First-principles data

formula; symmetry; system; method; Cr site-projected magnetic moment inside the PAW augmentation sphere, defect charge 0 [Bohr magnetons]; Cr site-projected magnetic moment inside the PAW augmentation sphere, defect charge -1 [Bohr magnetons]; Cr site-projected magnetic moment inside the PAW augmentation sphere, defect charge -2 [Bohr magnetons]
Si2CN4; Aea2; Cr on Si's site; r²SCAN; 1.76; 2.55; 3.19